Crystal  Symmetry  Functional  Bulk modulus B_0 [GPa]
rhombohedral Ge2Te3  R-3, #148  r²SCAN+rVV10  17
tetragonal anhydrous beryllium sulfate  I-4, #82  r²SCAN+rVV10  39
cubic Ba3Ca12Nb16O48Rb  Fm-3, #202  r²SCAN  186
hexagonal manganese monoselenide  P6_3/mmc, #194  r²SCAN  71
hexagonal AsCaO6P  P-6c2, #188  r²SCAN  148
cubic BPaRu3  Pm-3m, #221  r²SCAN  251
rhombohedral CoFeNb2SbSn  R3m, #160  r²SCAN+rVV10  178
Ba10HgPtV6O24  P-3  r²SCAN+U  61